DFT results

Within r2SCAN+U+rVV10, the (100) surface plane of Cu2O12Ti5 [P21/c, monoclinic] is found to have a surface energy σ of 0.78 J/m2.
Within PBEsol against the same mixture relaxed again, CaN10Nb4Ti2 [Cm, monoclinic] (compare: mixture) is found to have a formation energy with respect to competing phases (PBEsol) of 87 meV per atom.
Te18Zr13 [P-31m, trigonal] was studied in r2SCAN+D3, where its E_form equals -0.97 eV atom⁻¹.
Within r2SCAN+rVV10, K2Ti2O5 [C2/m] is found to have a compression modulus of 71 GPa.
Within r²SCAN, the (010) surface of NiPd4Al [Cmmm] is found to have a surface energy σ of 1.58 J/m2.
Within r²SCAN, the (211) surface plane of La3NSn [Pm-3m, cubic] is found to have a surface energy σ of 0.93 J/m2.
Within r²SCAN, Pd5Zn [Cmcm] (remark: the magnetic order is undecided) is found to have a net spin moment of 0.09 μB/atom.
Al2C3N6 [R-3c, rhombohedral] was studied in r²SCAN, where its net spin moment equals 0.00 μB/atom.
Within r²SCAN, Ba3O19V6 [P1, triclinic] is found to have an E_form of -2.71 eV atom⁻¹.
Within r²SCAN, Hf3InNi3Pt9 [P-6m2, hexagonal] is found to have a theoretical density of 17.46 g/cc, an energy relative to the most stable decomposition products of 55 meV per atom, a cohesive energy of the solid of 6.26 eV atom⁻¹ and a density of states at the Fermi level of 0.33 per eV per atom.
Within r²SCAN, BaN3O3Ti4 [I4/mmm, tetragonal] is found to have a volume per atom of 11.7 Å^3/atom.
Within r2SCAN+U, CuScTi11O24 [P-1] is found to have an E_form of -3.20 eV atom⁻¹.
Within r²SCAN, B2Co5FeSc2 [P4/mbm, tetragonal] is found to have a theoretical density of 6.94 g/cc, an energy relative to the most stable decomposition products of 2 meV per atom, a cohesive energy of the solid of 5.28 eV atom⁻¹ and a density of states at the Fermi level of 0.20 per eV per atom.
A neutral oxygen vacancy in CoMg3O4 [Pm-3m, cubic] (O-rich limit) was studied in r2SCAN+U+rVV10, where its formation energy equals 6.38 eV.
Cd5(SH)2S3BrCl [Cmc21] was studied in HSE06+D3, where its E_form equals -0.69 eV atom⁻¹.
Nitrogen at the oxygen position in HfO2S2Zr [P21, monoclinic] was studied in the study of a defect (r2SCAN, along one configuration coordinate), where its width of the acceptor-related luminescence band at room temperature equals 0.45 eV and its Huang–Rhys parameter S of the defect center equals 16.0.